At the DFT-PBEsol level, TlRh₂CaSi in I4mm (at p = 5 GPa) shows a calculated band-gap energy of 0.00 eV. According to B3PW91, Li₂NaP in R3m has a calculated direct gap E_g,dir of 1.651 eV. At the DFT-PBEsol level, PdBaGe₂ in R3̄m shows a K_0 of 69 GPa. According to r2SCAN0+SOC, Zn₃STe₂ in C222 has a calculated band-gap energy of 1.87 eV. At the hybrid DFT (HSE06) level, HgMg5S3Se3 in P3m1 shows a calculated direct gap E_g,dir of 2.242 eV. According to DFT (r2SCAN), PdIrCa in Imma has an average volume per atom of 18.2 Å³ per atom. At the MACE-MPA-0 (machine-learned potential) level, ordered In₀.₄Ga₀.₆As₀.₈Sb₀.₂ in Cm shows an E_form of -0.25 eV per atom. According to DFT (r2SCAN), ordered Ge₀.₄Sn₀.₆ in Imma has an average volume per atom of 30.1 Å³ per atom.